Simulation summary

the gas-phase ion-pair formation e⁻ + Y(NH2)(NEtMe)2 → Y(NH2)(NEtMe)⁻ + NEtMe⁺ (rearranged) + e⁻ was studied in r2SCAN-D4//ωB97X-D3(BJ) (remark: not checked against measurements), where its thermodynamic energy threshold E$_{thr}$ at 0 K equals 8.12 eV.